Relaxed structures from a DFT study of atomic I adsorbed on Ni/Si-terminated NiSi(111) precovered with 5.2 I per nm²

They can include metastable forms and reference structures, such as a clean host or a free molecule. Learned potentials proposed many of the starting structures, and made any amorphous part.

A slab (I7Ni42Si48), relaxed in rev-vdW-DF2 with the first 51 atoms held:
97
Lattice="12.2077 0 0 -3.6401 9.4845 0 0 0 25" pbc="T T F"
Si 10.925 0.632 6
Si 5.643 3.794 6
Si 0.36 6.955 6
Ni 10.224 2.833 6.214
Ni 4.942 5.995 6.214
Ni -0.341 9.156 6.214
Si 5.426 0.475 6.349
Si 0.144 3.637 6.349
Si 7.069 6.798 6.349
Si 1.746 1.488 6.425
Si 8.671 4.65 6.425
Si 3.389 7.811 6.425
Ni 3.874 2.291 6.56
Ni -1.409 5.453 6.56
Ni 5.516 8.614 6.56
Si 8.455 1.331 6.774
Si 3.172 4.492 6.774
Si -2.11 7.654 6.774
Ni 6.365 2.25 7.511
Ni 1.083 5.412 7.511
Ni 8.008 8.573 7.511
Ni -0.119 1.743 7.78
Ni 6.806 4.905 7.78
Ni 1.523 8.066 7.78
Si 9.998 2.662 8.517
Si 4.716 5.824 8.517
Si -0.567 8.985 8.517
Ni 2.372 1.702 8.731
Ni 9.297 4.863 8.731
Ni 4.015 8.025 8.731
Si 6.102 0.357 8.942
Si 4.499 2.505 8.866
Si 0.82 3.518 8.942
Si -0.783 5.667 8.866
Si 7.745 6.68 8.942
Si 6.142 8.828 8.866
Ni 8.229 1.16 9.077
Ni 2.947 4.321 9.077
Ni -2.336 7.483 9.077
Si 0.603 0.2 9.291
Si 7.528 3.361 9.291
Si 2.246 6.522 9.291
Ni 10.721 1.119 10.028
Ni 5.438 4.28 10.028
Ni 0.156 7.441 10.028
Ni 4.236 0.612 10.296
Ni -1.046 3.773 10.296
Ni 5.879 6.934 10.296
Si 2.147 1.531 11.033
Si 9.072 4.692 11.033
Si 3.789 7.854 11.033
Ni 6.737 0.594 11.236
Ni 8.356 6.907 11.205
Ni 1.417 3.73 11.274
Si 8.865 1.401 11.384
Si 5.162 2.4 11.401
Si 3.573 4.559 11.415
Si -0.118 5.55 11.416
Si -1.714 7.7 11.401
Si 6.795 8.709 11.434
Ni 7.305 3.218 11.623
Ni 2.036 6.356 11.579
Ni -3.259 9.478 11.555
Si -0.361 2.22 11.828
Si 6.601 5.41 11.789
Si 1.342 8.561 11.788
Ni 9.75 3.16 12.654
Ni 4.467 6.333 12.672
Ni -0.847 9.461 12.689
Ni 3.272 2.635 12.778
Ni -2.001 5.803 12.829
Ni 4.929 8.935 12.844
Si 8.178 6.622 13.546
Si 6.532 0.318 13.582
Ni 5.691 2.494 13.595
Si 1.263 3.469 13.649
Ni 0.493 5.701 13.593
Ni 7.41 8.872 13.61
Si 0.924 0.389 13.874
Si 9.444 1.183 14.007
Si 7.821 2.964 13.996
Si 4.195 4.347 14.01
Ni 6.423 4.988 13.965
Si 2.589 6.311 14.036
Si -0.99 7.475 13.97
Ni 1.139 8.251 14
Ni -0.588 2.004 14.095
Si 4.12 1.031 14.281
Si -1.108 4.259 14.301
Si 5.857 7.295 14.287
I 7.599 4.192 16.249
I -2.292 8.272 16.16
I 10.546 1.316 16.413
I 1.992 7.762 16.354
I 3.739 1.814 16.657
I -0.791 4.92 16.739
I 5.6 7.283 16.793

A slab (I7Ni42Si48), relaxed in rev-vdW-DF2 with the first 51 atoms held:
97
Lattice="12.2077 0 0 -3.6401 9.4845 0 0 0 25" pbc="T T F"
Si 10.925 0.632 6
Si 5.643 3.794 6
Si 0.36 6.955 6
Ni 10.224 2.833 6.214
Ni 4.942 5.995 6.214
Ni -0.341 9.156 6.214
Si 5.426 0.475 6.349
Si 0.144 3.637 6.349
Si 7.069 6.798 6.349
Si 1.746 1.488 6.425
Si 8.671 4.65 6.425
Si 3.389 7.811 6.425
Ni 3.874 2.291 6.56
Ni -1.409 5.453 6.56
Ni 5.516 8.614 6.56
Si 8.455 1.331 6.774
Si 3.172 4.492 6.774
Si -2.11 7.654 6.774
Ni 6.365 2.25 7.511
Ni 1.083 5.412 7.511
Ni 8.008 8.573 7.511
Ni -0.119 1.743 7.78
Ni 6.806 4.905 7.78
Ni 1.523 8.066 7.78
Si 9.998 2.662 8.517
Si 4.716 5.824 8.517
Si -0.567 8.985 8.517
Ni 2.372 1.702 8.731
Ni 9.297 4.863 8.731
Ni 4.015 8.025 8.731
Si 6.102 0.357 8.942
Si 4.499 2.505 8.866
Si 0.82 3.518 8.942
Si -0.783 5.667 8.866
Si 7.745 6.68 8.942
Si 6.142 8.828 8.866
Ni 8.229 1.16 9.077
Ni 2.947 4.321 9.077
Ni -2.336 7.483 9.077
Si 0.603 0.2 9.291
Si 7.528 3.361 9.291
Si 2.246 6.522 9.291
Ni 10.721 1.119 10.028
Ni 5.438 4.28 10.028
Ni 0.156 7.441 10.028
Ni 4.236 0.612 10.296
Ni -1.046 3.773 10.296
Ni 5.879 6.934 10.296
Si 2.147 1.531 11.033
Si 9.072 4.692 11.033
Si 3.789 7.854 11.033
Ni 6.724 0.583 11.247
Ni 8.356 6.911 11.195
Ni 1.413 3.714 11.251
Si 8.866 1.416 11.383
Si 5.152 2.401 11.39
Si 3.568 4.531 11.409
Si -1.713 7.694 11.396
Si 6.801 8.717 11.435
Si -0.113 5.545 11.453
Ni 2.045 6.313 11.531
Ni 7.305 3.206 11.599
Ni -3.254 9.481 11.565
Si -0.367 2.229 11.83
Si 6.617 5.404 11.788
Si 1.324 8.529 11.816
Ni 9.749 3.188 12.673
Ni 4.453 6.275 12.7
Ni -0.845 9.467 12.669
Ni 3.266 2.673 12.822
Ni -2.005 5.818 12.838
Ni 4.934 8.959 12.808
Si 8.148 6.61 13.532
Si 6.56 0.294 13.586
Ni 5.734 2.506 13.568
Ni 0.522 5.76 13.632
Ni 7.404 8.878 13.625
Si 1.262 3.521 13.656
Si 0.925 0.464 13.847
Si 2.574 6.623 13.869
Si 9.432 1.221 14.002
Si 7.829 3.084 14.008
Ni 6.415 5.028 13.976
Si -1.007 7.487 13.976
Ni -0.598 2.052 14.096
Si 4.241 4.284 14.139
Ni 1.11 8.313 14.07
Si 4.183 1.054 14.177
Si -1.092 4.31 14.331
Si 5.789 7.333 14.277
I -2.51 8.317 16.088
I 7.472 4.343 16.304
I 10.522 1.395 16.422
I 4.59 0.124 16.539
I 3.289 4.075 16.518
I 4.981 7.571 16.649
I -0.834 5.032 16.763

A slab (I7Ni42Si48), relaxed in rev-vdW-DF2 with the first 51 atoms held:
97
Lattice="12.2077 0 0 -3.6401 9.4845 0 0 0 25" pbc="T T F"
Si 10.925 0.632 6
Si 5.643 3.794 6
Si 0.36 6.955 6
Ni 10.224 2.833 6.214
Ni 4.942 5.995 6.214
Ni -0.341 9.156 6.214
Si 5.426 0.475 6.349
Si 0.144 3.637 6.349
Si 7.069 6.798 6.349
Si 1.746 1.488 6.425
Si 8.671 4.65 6.425
Si 3.389 7.811 6.425
Ni 3.874 2.291 6.56
Ni -1.409 5.453 6.56
Ni 5.516 8.614 6.56
Si 8.455 1.331 6.774
Si 3.172 4.492 6.774
Si -2.11 7.654 6.774
Ni 6.365 2.25 7.511
Ni 1.083 5.412 7.511
Ni 8.008 8.573 7.511
Ni -0.119 1.743 7.78
Ni 6.806 4.905 7.78
Ni 1.523 8.066 7.78
Si 9.998 2.662 8.517
Si 4.716 5.824 8.517
Si -0.567 8.985 8.517
Ni 2.372 1.702 8.731
Ni 9.297 4.863 8.731
Ni 4.015 8.025 8.731
Si 6.102 0.357 8.942
Si 4.499 2.505 8.866
Si 0.82 3.518 8.942
Si -0.783 5.667 8.866
Si 7.745 6.68 8.942
Si 6.142 8.828 8.866
Ni 8.229 1.16 9.077
Ni 2.947 4.321 9.077
Ni -2.336 7.483 9.077
Si 0.603 0.2 9.291
Si 7.528 3.361 9.291
Si 2.246 6.522 9.291
Ni 10.721 1.119 10.028
Ni 5.438 4.28 10.028
Ni 0.156 7.441 10.028
Ni 4.236 0.612 10.296
Ni -1.046 3.773 10.296
Ni 5.879 6.934 10.296
Si 2.147 1.531 11.033
Si 9.072 4.692 11.033
Si 3.789 7.854 11.033
Ni 6.737 0.594 11.235
Ni 8.356 6.907 11.205
Ni 1.417 3.73 11.273
Si 8.865 1.401 11.384
Si 5.162 2.4 11.401
Si 3.573 4.559 11.415
Si -0.118 5.55 11.416
Si -1.714 7.7 11.401
Si 6.795 8.709 11.434
Ni 7.305 3.218 11.623
Ni 2.036 6.357 11.579
Ni -3.259 9.478 11.554
Si -0.361 2.22 11.828
Si 6.601 5.41 11.789
Si 1.342 8.561 11.788
Ni 9.75 3.16 12.654
Ni 4.467 6.333 12.672
Ni -0.847 9.461 12.689
Ni 3.272 2.635 12.778
Ni -2.001 5.803 12.829
Ni 4.929 8.935 12.844
Si 8.178 6.622 13.546
Si 6.532 0.318 13.582
Ni 5.691 2.494 13.595
Si 1.263 3.47 13.649
Ni 0.493 5.701 13.593
Ni 7.41 8.872 13.61
Si 0.924 0.389 13.873
Si 9.444 1.182 14.007
Si 7.821 2.964 13.996
Si 4.195 4.347 14.01
Ni 6.422 4.988 13.965
Si 2.588 6.31 14.036
Si -0.99 7.475 13.97
Ni 1.139 8.251 14
Ni -0.588 2.004 14.095
Si 4.12 1.031 14.281
Si -1.108 4.258 14.301
Si 5.857 7.295 14.287
I 7.6 4.193 16.248
I -2.292 8.271 16.16
I 10.546 1.316 16.413
I 1.992 7.763 16.354
I 3.739 1.814 16.657
I -0.789 4.919 16.738
I 5.599 7.283 16.793

A slab (I7Ni42Si48), relaxed in rev-vdW-DF2 with the first 51 atoms held:
97
Lattice="12.2077 0 0 -3.6401 9.4845 0 0 0 25" pbc="T T F"
Si 10.925 0.632 6
Si 5.643 3.794 6
Si 0.36 6.955 6
Ni 10.224 2.833 6.214
Ni 4.942 5.995 6.214
Ni -0.341 9.156 6.214
Si 5.426 0.475 6.349
Si 0.144 3.637 6.349
Si 7.069 6.798 6.349
Si 1.746 1.488 6.425
Si 8.671 4.65 6.425
Si 3.389 7.811 6.425
Ni 3.874 2.291 6.56
Ni -1.409 5.453 6.56
Ni 5.516 8.614 6.56
Si 8.455 1.331 6.774
Si 3.172 4.492 6.774
Si -2.11 7.654 6.774
Ni 6.365 2.25 7.511
Ni 1.083 5.412 7.511
Ni 8.008 8.573 7.511
Ni -0.119 1.743 7.78
Ni 6.806 4.905 7.78
Ni 1.523 8.066 7.78
Si 9.998 2.662 8.517
Si 4.716 5.824 8.517
Si -0.567 8.985 8.517
Ni 2.372 1.702 8.731
Ni 9.297 4.863 8.731
Ni 4.015 8.025 8.731
Si 6.102 0.357 8.942
Si 4.499 2.505 8.866
Si 0.82 3.518 8.942
Si -0.783 5.667 8.866
Si 7.745 6.68 8.942
Si 6.142 8.828 8.866
Ni 8.229 1.16 9.077
Ni 2.947 4.321 9.077
Ni -2.336 7.483 9.077
Si 0.603 0.2 9.291
Si 7.528 3.361 9.291
Si 2.246 6.522 9.291
Ni 10.721 1.119 10.028
Ni 5.438 4.28 10.028
Ni 0.156 7.441 10.028
Ni 4.236 0.612 10.296
Ni -1.046 3.773 10.296
Ni 5.879 6.934 10.296
Si 2.147 1.531 11.033
Si 9.072 4.692 11.033
Si 3.789 7.854 11.033
Ni 6.701 0.571 11.227
Ni 1.455 3.746 11.184
Ni 8.352 6.905 11.261
Si 8.855 1.385 11.399
Si 5.153 2.389 11.42
Si 3.595 4.539 11.422
Si -1.713 7.699 11.404
Si 6.805 8.718 11.402
Ni 7.315 3.145 11.53
Si -0.107 5.547 11.46
Ni 2.043 6.308 11.535
Ni 0.377 0.048 11.636
Si -0.281 2.257 11.776
Si 6.595 5.386 11.849
Si 1.297 8.531 11.821
Ni -0.832 9.483 12.625
Ni 9.728 3.139 12.713
Ni 4.427 6.281 12.723
Ni 3.285 2.678 12.833
Ni -2.012 5.767 12.818
Ni 4.919 8.967 12.771
Si 1.298 3.567 13.546
Si 6.541 0.269 13.58
Ni 5.785 2.539 13.601
Ni 7.339 8.77 13.628
Ni 0.475 5.758 13.662
Si 8.191 6.617 13.692
Si 7.817 3.476 13.87
Si 2.536 6.654 13.878
Si 9.613 1.132 13.951
Ni -0.429 1.885 13.965
Si -1.099 7.51 13.99
Ni 1.045 8.306 14.049
Si -2.744 9.308 14.044
Ni 6.364 5.175 14.098
Si 4.19 1.067 14.175
Si 4.257 4.273 14.188
Si -1.052 4.166 14.272
Si 5.632 7.424 14.349
I 8.497 2.005 16.188
I 0.444 1.114 16.314
I 7.418 5.63 16.44
I 4.248 0.005 16.516
I 4.443 7.873 16.549
I 3.385 4.152 16.578
I -0.966 4.843 16.701

A slab (I7Ni42Si48), relaxed in rev-vdW-DF2 with the first 51 atoms held:
97
Lattice="12.2077 0 0 -3.6401 9.4845 0 0 0 25" pbc="T T F"
Si 10.925 0.632 6
Si 5.643 3.794 6
Si 0.36 6.955 6
Ni 10.224 2.833 6.214
Ni 4.942 5.995 6.214
Ni -0.341 9.156 6.214
Si 5.426 0.475 6.349
Si 0.144 3.637 6.349
Si 7.069 6.798 6.349
Si 1.746 1.488 6.425
Si 8.671 4.65 6.425
Si 3.389 7.811 6.425
Ni 3.874 2.291 6.56
Ni -1.409 5.453 6.56
Ni 5.516 8.614 6.56
Si 8.455 1.331 6.774
Si 3.172 4.492 6.774
Si -2.11 7.654 6.774
Ni 6.365 2.25 7.511
Ni 1.083 5.412 7.511
Ni 8.008 8.573 7.511
Ni -0.119 1.743 7.78
Ni 6.806 4.905 7.78
Ni 1.523 8.066 7.78
Si 9.998 2.662 8.517
Si 4.716 5.824 8.517
Si -0.567 8.985 8.517
Ni 2.372 1.702 8.731
Ni 9.297 4.863 8.731
Ni 4.015 8.025 8.731
Si 6.102 0.357 8.942
Si 4.499 2.505 8.866
Si 0.82 3.518 8.942
Si -0.783 5.667 8.866
Si 7.745 6.68 8.942
Si 6.142 8.828 8.866
Ni 8.229 1.16 9.077
Ni 2.947 4.321 9.077
Ni -2.336 7.483 9.077
Si 0.603 0.2 9.291
Si 7.528 3.361 9.291
Si 2.246 6.522 9.291
Ni 10.721 1.119 10.028
Ni 5.438 4.28 10.028
Ni 0.156 7.441 10.028
Ni 4.236 0.612 10.296
Ni -1.046 3.773 10.296
Ni 5.879 6.934 10.296
Si 2.147 1.531 11.033
Si 9.072 4.692 11.033
Si 3.789 7.854 11.033
Ni 6.724 0.583 11.247
Ni 8.356 6.912 11.195
Ni 1.413 3.713 11.25
Si 8.866 1.416 11.383
Si 5.152 2.401 11.39
Si 3.568 4.531 11.409
Si -1.713 7.694 11.396
Si 6.801 8.717 11.434
Si -0.114 5.545 11.454
Ni 2.045 6.313 11.531
Ni 7.306 3.206 11.6
Ni -3.255 9.482 11.565
Si -0.367 2.229 11.83
Si 6.617 5.405 11.788
Si 1.324 8.529 11.816
Ni 9.748 3.188 12.674
Ni 4.453 6.275 12.7
Ni -0.846 9.466 12.669
Ni 3.266 2.673 12.822
Ni -2.006 5.818 12.838
Ni 4.934 8.959 12.808
Si 8.148 6.61 13.532
Si 6.56 0.293 13.587
Ni 5.733 2.506 13.569
Ni 0.52 5.761 13.633
Ni 7.404 8.878 13.625
Si 1.261 3.522 13.655
Si 0.925 0.463 13.846
Si 2.573 6.62 13.87
Si 9.433 1.221 14.003
Si 7.828 3.08 14.009
Ni 6.415 5.027 13.976
Si -1.008 7.488 13.977
Ni -0.598 2.053 14.097
Si 4.24 4.284 14.139
Ni 1.111 8.311 14.07
Si 4.183 1.054 14.177
Si -1.093 4.309 14.331
Si 5.789 7.332 14.277
I -2.511 8.316 16.089
I 7.47 4.339 16.304
I 10.524 1.394 16.423
I 4.588 0.125 16.539
I 3.286 4.078 16.517
I 4.986 7.569 16.65
I -0.839 5.03 16.764

A slab (I6Ni42Si48), relaxed in rev-vdW-DF2 with the first 51 atoms held:
96
Lattice="12.2077 0 0 -3.6401 9.4845 0 0 0 25" pbc="T T F"
Si 10.925 0.632 6
Si 5.643 3.794 6
Si 0.36 6.955 6
Ni 10.224 2.833 6.214
Ni 4.942 5.995 6.214
Ni -0.341 9.156 6.214
Si 5.426 0.475 6.349
Si 0.144 3.637 6.349
Si 7.069 6.798 6.349
Si 1.746 1.488 6.425
Si 8.671 4.65 6.425
Si 3.389 7.811 6.425
Ni 3.874 2.291 6.56
Ni -1.409 5.453 6.56
Ni 5.516 8.614 6.56
Si 8.455 1.331 6.774
Si 3.172 4.492 6.774
Si -2.11 7.654 6.774
Ni 6.365 2.25 7.511
Ni 1.083 5.412 7.511
Ni 8.008 8.573 7.511
Ni -0.119 1.743 7.78
Ni 6.806 4.905 7.78
Ni 1.523 8.066 7.78
Si 9.998 2.662 8.517
Si 4.716 5.824 8.517
Si -0.567 8.985 8.517
Ni 2.372 1.702 8.731
Ni 9.297 4.863 8.731
Ni 4.015 8.025 8.731
Si 6.102 0.357 8.942
Si 4.499 2.505 8.866
Si 0.82 3.518 8.942
Si -0.783 5.667 8.866
Si 7.745 6.68 8.942
Si 6.142 8.828 8.866
Ni 8.229 1.16 9.077
Ni 2.947 4.321 9.077
Ni -2.336 7.483 9.077
Si 0.603 0.2 9.291
Si 7.528 3.361 9.291
Si 2.246 6.522 9.291
Ni 10.721 1.119 10.028
Ni 5.438 4.28 10.028
Ni 0.156 7.441 10.028
Ni 4.236 0.612 10.296
Ni -1.046 3.773 10.296
Ni 5.879 6.934 10.296
Si 2.147 1.531 11.033
Si 9.072 4.692 11.033
Si 3.789 7.854 11.033
Ni 8.392 6.907 11.165
Ni 6.723 0.594 11.264
Ni 1.41 3.71 11.261
Si 8.863 1.412 11.38
Si 5.152 2.398 11.411
Si 3.554 4.521 11.396
Si -0.11 5.543 11.44
Si -1.691 7.701 11.412
Si 6.807 8.703 11.448
Ni 2.035 6.322 11.528
Ni 7.308 3.215 11.608
Ni -3.25 9.48 11.564
Si -0.362 2.218 11.839
Si 6.643 5.424 11.781
Si 1.339 8.542 11.76
Ni 4.461 6.28 12.638
Ni 9.753 3.174 12.675
Ni -0.84 9.466 12.691
Ni -1.969 5.808 12.837
Ni 4.93 8.941 12.831
Ni 3.28 2.653 12.852
Si 8.228 6.658 13.508
Si 6.526 0.268 13.627
Ni 5.728 2.494 13.593
Ni 0.546 5.748 13.62
Ni 7.414 8.891 13.63
Si 1.261 3.482 13.659
Si 0.935 0.403 13.888
Si 2.603 6.638 13.891
Si 9.417 1.207 14.004
Si 7.83 3.05 14.013
Si 4.309 4.329 14.007
Ni 6.485 5.035 13.969
Si -0.983 7.465 14.023
Ni 1.106 8.278 13.954
Ni -0.604 1.991 14.099
Si 5.882 7.288 14.207
Si 4.172 1.02 14.284
Si -1.05 4.269 14.322
I -2.325 8.222 16.193
I 7.51 4.341 16.306
I 10.426 1.131 16.435
I 3.411 5.189 16.361
I 4.089 1.297 16.766
I -0.834 4.818 16.79
